Ag10InSn (C2/m)
functional: PET-OMat-S (machine-learned potential)
bulk modulus B_0: 78 GPa